[r2SCAN meta-GGA] VRh2Ag in Ama2: V/N = 14.3 Å³ per atom
[DFT (PBEsol)] ZrTiPb2O6 in P4mm, #99: ΔEf = -2.44 eV atom⁻¹
[HISS] niobium gallium carbide MAX phase in P6_3/mmc, #194, under biaxial strain of +1.5% in the (0001) plane, other dimensions fixed: calculated band-gap energy = 0.00 eV
[HSE06 hybrid DFT] Pb2Ag2ScCa in P-3m1, #164: bulk modulus B = 48 GPa
[r2SCAN meta-GGA] MgAg2Sn in P4/mmm: V/N = 19.4 Å³ per atom
[HSE06+D3] SiH3I in Pmn2_1, #31, constrained to the SiH3Br lattice: average nearest-neighbour interatomic distance = 1.668 Å, average I-site bond length (first coordination sphere) = 2.436 Å
[optB88-vdW] TiVB4 in Immm: DOS near EF (about ±0.2 eV) = 0.319 states/eV per atom
[DFT (PBEsol)] GaAgPdBa in R3m, #160: bulk modulus B = 54 GPa
[r2SCAN meta-GGA] SrO2 (strontium dioxide) in Cmcm, #63, uniaxial [001] strain of +2.25%: calculated band-gap energy = 3.02 eV
[mBEEF] NaK2P in F-43m, #216: reciprocal of the direction-averaged inverse hole effective mass = 0.688 m0
[r²SCAN+D3(BJ)] Ir4Se3SF4 in R3m, #160: V/N = 16.8 Å³ per atom
[HSE06 hybrid DFT] AlInCu2S4 in I-42m, #121, uniaxial [001] strain of -3%: softest optical mode frequency at q = 0 (negative if unstable) = 74.28 1/cm